Computed values

- V_O defect in amorphous In-Ga oxide, In/Ga = 1/1, mean over sites: HSE06 (relaxed in HSE06) (remark: a learned potential made the glass; not checked against measurements; the RPA puts such levels lower in energy; some of its traps are shallow in r2SCAN, and may ionise in a larger cell) (+2/0) level's depth below the conduction band minimum -0.27 eV
- ferroelectric LiTaO3 in R3c, F on O's site: hybrid DFT (HSE06) (remark: the host's gap is unsure; this method missed its lab check) (+1/0) level's depth below the conduction band minimum 0.23 eV
- H_i defect in amorphous In-Sc oxide, cation ratio In:Sc = 5:1, mean over sites: hybrid DFT (HSE06) (remark: a learned potential made the glass; not checked against measurements; the RPA puts such levels lower in energy) level depth E_C − ε(+1/-1) with charge -1 limited to the hydride form -1.01 eV
- interstitial O in amorphous InGaZnO4 (cooled at 270 K/ps), at a site where it rests at charge 0 as a peroxide ion, with O bonded to Zn at 2.01 Å, Zn at 2.05 Å, In at 2.34 Å, and O bonded to Zn at 2.06 Å, Ga at 2.14 Å: hybrid DFT (HSE06) (remark: a learned potential made the glass; not checked against measurements, and a related check on crystals missed; a single hole may be bound too weakly; one site in one model; a lower form of another sort isn't counted) (−1/−2) level's depth below the conduction band minimum 1.49 eV, (−1/−2) level relative to the valence band maximum 0.91 eV
- self-trapped holes (a peroxide at charge +2) in amorphous In-Ga-Zn oxide (In:Ga:Zn = 2:3:1), on atoms within a few Å of an O site at the top of the valence band, originally bonded to Ga at 1.86 Å, Zn at 1.88 Å, In at 2.06 Å: DFT (r2SCAN) (remark: a learned potential made the glass; not checked against measurements, and a related check on crystals missed; a single hole may be bound too weakly; one site in one model; a lower form of another sort isn't counted) (+2/+1) level's depth below the conduction band minimum 1.42 eV, (+2/+1) level relative to the valence band maximum 0.12 eV
- interstitial O in a non-crystalline In-Ga-Zn mixed oxide (In:Ga:Zn = 3:1:2 by moles of metal), at a site where it rests at charge 0 as a peroxide ion, with O bonded to Ga at 1.86 Å, In at 2.27 Å, and O bonded to Zn at 2.02 Å, In at 2.32 Å: DD-PBE0 (remark: a learned potential made the glass; not checked against measurements, and a related check on crystals missed; a single hole may be bound too weakly; one site in one model) (0/−1) level's depth below the conduction band minimum 0.39 eV, (−1/−2) level's depth below the conduction band minimum 1.46 eV
- Cl-doped amorphous Ga-Zn-O (one Cl_O, Ga:Zn = 1:5), mean over sites: HSE06 (relaxed in HSE06) (remark: a learned potential made the glass; not checked against measurements; some of its traps are shallow in r2SCAN, and may ionise in a larger cell) (+1/−1) level's depth below the conduction band minimum -0.32 eV
- interstitially incorporated O2 molecule in amorphous gallium-zinc oxide (Ga:Zn molar ratio of 1:1), at a site beside a void where it rests at charge 0 as a triplet O2 molecule, with O bonded to Zn at 2.33 Å, and O bonded to no metal: DD-PBE0 (remark: a learned potential made the glass; not checked against measurements, and a related check on crystals missed; one site in one model; includes a lasting rearrangement of the glass) (0/−2) level's depth below the conduction band minimum 1.67 eV, (−1/−2) level's depth below the conduction band minimum 1.37 eV
- interstitial O in amorphous In-Ga oxide (In:Ga = 3:1), at a site where it rests at charge 0 as a peroxide ion, with O bonded to Ga at 2.04 Å, In at 2.14 Å, and O bonded to In at 2.16 Å, In at 2.32 Å, In at 2.40 Å: DD-PBE0 (remark: a learned potential made the glass; not checked against measurements, and a related check on crystals missed; a single hole may be bound too weakly; one site in one model; includes a lasting rearrangement of the glass) (0/−1) level's depth below the conduction band minimum 0.28 eV
- vacant O site in amorphous Al–Sn–Zn oxide (Al:Sn:Zn = 1:2:4), mean over sites: hybrid DFT (HSE06) (remark: a learned potential made the glass; not checked against measurements; the RPA puts such levels lower in energy) (+2/0) level's depth below the conduction band minimum 0.29 eV, position of the +2/0 charge-state transition below the conduction band bottom, once each charge state has taken any downhill hop 0.16 eV, trap depth of ε(+2/0) below the CBM, no hop between the two charge states 0.36 eV
- H_i defect in amorphous In-Sn oxide, cation ratio In:Sn = 5:1, 155-atom sample no. 2: DD-PBE0 (remark: a learned potential made the glass; not checked against measurements; corrected for the glass's own relaxation) (+1/-1) CTL below the CBM (minimum-energy site for each charge, hydridic H only at -1) -1.11 eV, thermodynamic (+1/-1) level measured downwards from the conduction band minimum, with the site optimized separately for each charge state -0.78 eV
- interstitially incorporated O2 molecule in amorphous gallium-zinc oxide (Ga:Zn molar ratio of 1:2), at a site beside a void where it rests at charge 0 as a triplet O2 molecule, with O bonded to Zn at 2.46 Å, and O bonded to Zn at 2.36 Å: HISS (remark: a learned potential made the glass; not checked against measurements, and a related check on crystals missed; one site in one model) (0/−2) level's depth below the conduction band minimum 1.36 eV, (0/−1) level's depth below the conduction band minimum 1.64 eV, (−1/−2) level's depth below the conduction band minimum 1.09 eV
- 3R-MoS2 in R3m, Zn on Mo's site: DD-RSH-CAM (−1/−2) level's depth below the conduction band minimum 0.47 eV
- N_O defect in a-In-Ga-Zn-O with a cation ratio of In:Ga:Zn = 2:1:3, at an O site originally bonded to Ga at 1.86 Å, Zn at 1.95 Å, Ga at 1.95 Å: DD-PBE0 (remark: a learned potential made the glass; not checked against measurements, and a related check on crystals missed; a single hole may be bound too weakly; one site in one model) (+1/0) level's depth below the conduction band minimum 0.31 eV, (+1/0) level relative to the valence band maximum 2.69 eV
- O_i defect in amorphous In-Zn oxide, cation ratio In:Zn = 1:1, at a site where it rests at charge 0 as a peroxide ion, with O bonded to Zn at 1.99 Å, Zn at 2.16 Å, In at 2.21 Å, and O bonded to Zn at 2.12 Å, Zn at 2.19 Å, In at 2.30 Å: HISS (remark: a learned potential made the glass; not checked against measurements, and a related check on crystals missed; one site in one model; includes a lasting rearrangement of the glass) (0/−2) level's depth below the conduction band minimum 1.14 eV
- interstitial H in a non-crystalline In-Al-Zn mixed oxide (In:Al:Zn = 3:1:2 by moles of metal), 154-atom sample no. 2: DFT (r2SCAN) (remark: a learned potential made the glass; not checked against measurements; the RPA puts such levels lower in energy) (+1/-1) CTL below the CBM (minimum-energy site for each charge, hydridic H only at -1) -1.03 eV, thermodynamic (+1/-1) level measured downwards from the conduction band minimum, with the site optimized separately for each charge state -0.64 eV
- Cl-doped amorphous In-Zn-O (one Cl_O, In:Zn = 1:5), mean over sites: DD-PBE0 (remark: a learned potential made the glass; not checked against measurements; some sites trap no further electrons; some of its traps are shallow in r2SCAN, and may ionise in a larger cell) (+1/−1) level's depth below the conduction band minimum -0.87 eV
- O_i defect in amorphous Ga-Zn oxide, cation ratio Ga:Zn = 2:1, at a site where it rests at charge 0 as a peroxide ion, with O bonded to Ga at 1.96 Å, Zn at 2.02 Å, and O bonded to Zn at 1.98 Å, Ga at 1.98 Å: hybrid DFT (HSE06) (remark: a learned potential made the glass; not checked against measurements, and a related check on crystals missed; a single hole may be bound too weakly; one site in one model; includes a lasting rearrangement of the glass) (0/−1) level's depth below the conduction band minimum 1.17 eV, (−1/−2) level's depth below the conduction band minimum 2.17 eV, (0/−1) level relative to the valence band maximum 1.97 eV, (−1/−2) level relative to the valence band maximum 0.97 eV
- GeSi3 in P-4m2, #115, N interstitial (N_i), an ordered alloy: DD-RSH-CAM (remark: a lower state may be missing; a charge may not be stable; this method missed its lab check) (0/−1) level's depth below the conduction band minimum 0.07 eV
- chlorine substituting for oxygen in amorphous Ga2O3, mean over sites: HISS (remark: a learned potential made the glass; not checked against measurements) (+1/−1) level's depth below the conduction band minimum 0.35 eV
- interstitial H in amorphous In-Ga-Sn oxide (In:Ga:Sn = 4:1:1), 155-atom sample no. 6: DD-PBE0 (remark: a learned potential made the glass; not checked against measurements) (+1/-1) CTL below the CBM (minimum-energy site for each charge, hydridic H only at -1) -1.10 eV, thermodynamic (+1/-1) level measured downwards from the conduction band minimum, with the site optimized separately for each charge state -0.49 eV
- Cl_O defect in a-In-Ga-Zn-O with a cation ratio of In:Ga:Zn = 2:2:1, at an O site originally bonded to Ga at 1.93 Å, In at 2.09 Å, Zn at 2.15 Å, In at 2.15 Å: DD-PBE0 (remark: a learned potential made the glass; not checked against measurements; one site in one model; one of its charges may have a lower form; includes a lasting rearrangement of the glass) (+1/−1) level's depth below the conduction band minimum -0.11 eV
- interstitial O in a non-crystalline In-Ga-Zn mixed oxide (In:Ga:Zn = 1:3:6 by moles of metal), at a site where it rests at charge 0 as a peroxide ion, with O bonded to Zn at 1.96 Å, Zn at 1.98 Å, and O bonded to Zn at 2.01 Å, Zn at 2.07 Å: HISS (remark: a learned potential made the glass; not checked against measurements, and a related check on crystals missed; a single hole may be bound too weakly; one site in one model) (−1/−2) level's depth below the conduction band minimum 2.07 eV, (−1/−2) level relative to the valence band maximum 1.55 eV
- tungsten(VI) oxide (WO3) in P2_1/c, #14, substitutional P impurity at the O site (P_O), on the 4e site with 2 W neighbours at a mean 1.97 Å: hybrid DFT (HSE06) (remark: a lower state may be missing; not converged with the cell's size; the host's gap is unsure; not checked against measurements) (+3/+2) level's depth below the conduction band minimum 0.24 eV